crystal	symmetry	case	theory	result	measured
Hf5MoNi4	P4/mmm	-	SevenNet-l3i5 (machine-learned potential)	lowest optical-branch frequency at the BZ center (negative for an imaginary mode) 32.21 cm⁻¹	-
C18H14O2S2	P-1	at 4 GPa	rVV10	lowest optical-branch frequency at the BZ center (negative for an imaginary mode) 73.21 cm⁻¹	-
VAlO3	P63/mmc	-	MACE-MPA-0 (machine-learned potential)	lowest optical-branch frequency at the BZ center (negative for an imaginary mode) 106.3 cm⁻¹	-
gray As	R-3m	+1.2% biaxial strain in the (0001) plane	r²SCAN+D3(BJ)	lowest optical-branch frequency at the BZ center (negative for an imaginary mode) 174.4 cm⁻¹	-
LiZnAs	P63mc	-	GGA-PBEsol	lowest optical-branch frequency at the BZ center (negative for an imaginary mode) 86.36 cm⁻¹	-
triclinic C₈H₅ClP₄	P1̄, No. 2	-	PET-OMat-S+D3(BJ) (machine-learned potential)	lowest optical-branch frequency at the BZ center (negative for an imaginary mode) 45.65 cm⁻¹	-
tetragonal TiRu₂Ni	P4/mmm, No. 123	-	DFT-LDA	lowest optical-branch frequency at the BZ center (negative for an imaginary mode) 146.1 cm⁻¹	-
tetragonal CdIrLi₂	I4/mmm, No. 139	-	PET-OMat-S (machine-learned potential)	lowest optical-branch frequency at the BZ center (negative for an imaginary mode) 87.44 cm⁻¹	-
C8H6I4	P-1	at 3 GPa	PET-OMAD-S+D3(BJ) (machine-learned potential)	lowest optical-branch frequency at the BZ center (negative for an imaginary mode) 43.31 cm⁻¹	-
tetragonal CS₂	P4₂/mnm, No. 136	at 2 gigapascals	vdW-DF3-opt1	lowest optical-branch frequency at the BZ center (negative for an imaginary mode) 80.15 cm⁻¹	-
monoclinic Ni₆AgCu	C2/m, No. 12	-	SevenNet-0 (machine-learned potential)	lowest optical-branch frequency at the BZ center (negative for an imaginary mode) 94.29 cm⁻¹	-
orthorhombic CsKHgPb	Ama2, No. 40	-	PET-OMat-S (machine-learned potential)	lowest optical-branch frequency at the BZ center (negative for an imaginary mode) 25.23 cm⁻¹	-
tetragonal Nb₂MnFeIr₂Al₂	P4̄m2, No. 115	-	DFT-LDA	lowest optical-branch frequency at the BZ center (negative for an imaginary mode) 111.3 cm⁻¹	-
tetragonal LaAgAuGa₂	P4/nmm, No. 129	-	HSE	lowest optical-branch frequency at the BZ center (negative for an imaginary mode) 35.59 cm⁻¹	-
orthorhombic MgHgZn₃S₅	Imm2, No. 44	-	PET-MAD-S 1.6 (machine-learned potential)	lowest optical-branch frequency at the BZ center (negative for an imaginary mode) 26.31 cm⁻¹	-
rhombohedral Na₃VTe₄	R3m, No. 160	-	BEEF-vdW	lowest optical-branch frequency at the BZ center (negative for an imaginary mode) 61.52 cm⁻¹	-
tetragonal Ti₅Ta₄Ir	P4/mmm, No. 123	-	MACE-MPA-0 (machine-learned potential)	lowest optical-branch frequency at the BZ center (negative for an imaginary mode) 37.49 cm⁻¹	-
Ta3W4	I4/mmm	-	GGA-PBEsol	lowest optical-branch frequency at the BZ center (negative for an imaginary mode) 67.49 cm⁻¹	-
monoclinic Mo₄Mn₅CrNi₂	C2/m, No. 12	-	SevenNet-l3i5 (machine-learned potential)	lowest optical-branch frequency at the BZ center (negative for an imaginary mode) 56.79 cm⁻¹	-
monoclinic Cs₂UO₂Cl₄	C2/m, No. 12	(001) biaxial strain, ε = +0.75%	r²SCAN+D4	lowest optical-branch frequency at the BZ center (negative for an imaginary mode) 38.53 cm⁻¹; mean high-frequency relative permittivity 2.788; directionally averaged long-wavelength refractive index 1.670	unstrained Cs2UO2Cl4 (C2/m): refractive index 1.674 (at 589 nm, middle principal value)
tetragonal Sc₈Si	I4/mmm, No. 139	-	GGA-PBEsol	lowest optical-branch frequency at the BZ center (negative for an imaginary mode) 125.1 cm⁻¹	-
tetragonal BaPtPb₃	I4mm, No. 107	-	HSE	lowest optical-branch frequency at the BZ center (negative for an imaginary mode) 40.83 cm⁻¹	-
monoclinic Fe₂CoPd₈	C2/m, No. 12	-	SevenNet-l3i5 (machine-learned potential)	lowest optical-branch frequency at the BZ center (negative for an imaginary mode) 60.36 cm⁻¹	-
Sr3Ta2TiO9	P-3m1	-	HSE	lowest optical-branch frequency at the BZ center (negative for an imaginary mode) 92.13 cm⁻¹	-